{"compound": "a-InGaZnO₄ (low density, 5.53 g/cc)", "system": "Ga atom (bonded to 5 O at 1.84 to 2.05 Å), pristine structure from quench run 7", "method": "HSE06 on r2SCAN geometries", "remark": "such values missed their lab check; a learned potential made the glass", "quadrupole coupling C_Q of ⁷¹Ga [MHz]": -12.6}